Simulation summary

monoclinic Cr1 Mn5 O8 [C2/m] was studied in r²SCAN+U and HSE06, where its high-frequency dielectric constant equals 4.74, its ionic dielectric constant ε_ion equals 5.98, its refractive index (RI) equals 2.18, its refractive index anisotropy (Δn) equals 0.246, its R (below E_g) equals 0.137 and its electronic dipole polarizability equals 20.6 Å³ per formula unit.
trigonal Dy2O2S (dysprosium oxysulfide) [P-3m1] was studied in DFT-r2SCAN, where its high-frequency dielectric constant equals 4.78, its ionic dielectric constant ε_ion equals 8.20, its refractive index (RI) equals 2.19, its refractive index anisotropy (Δn) equals 0.009, its R (below E_g) equals 0.138 and its electronic dipole polarizability equals 10.9 Å³ per formula unit.
Within DFT-r2SCAN, orthorhombic Ag1 Ca1 Sb1 [Pnma] is found to have a high-frequency dielectric constant of 13.8, an ionic dielectric constant ε_ion of 6.44, a refractive index (RI) of 3.72, a refractive index anisotropy (Δn) of 0.196, a R (below E_g) of 0.332 and an electronic dipole polarizability of 14.5 Å³ per formula unit.
Within DFT-HSE06, monoclinic Co5 O15 Sr6 [C2] is found to have a high-frequency dielectric constant of 4.80, a refractive index (RI) of 2.19, a refractive index anisotropy (Δn) of 0.544, a R (below E_g) of 0.139 and an electronic dipole polarizability of 43.6 Å³ per formula unit.